DFT results

r²SCAN run on WSnS3Se, sheet (remark: doubtful) finished: work function = 5.98 eV
r²SCAN run on CuScAsCl (R3m), sheet, 2 layers thick (remark: doubtful) finished: work function = 3.63 eV
GGA-PBEsol run on Sc3RuC4 (Immm), (100) surface, 4.9 Å film finished: work function = 3.62 eV
GGA-PBEsol run on intermetallic MnFeNi (I4mm), (110) face, d_slab = 3.4 Å finished: work function = 4.53 eV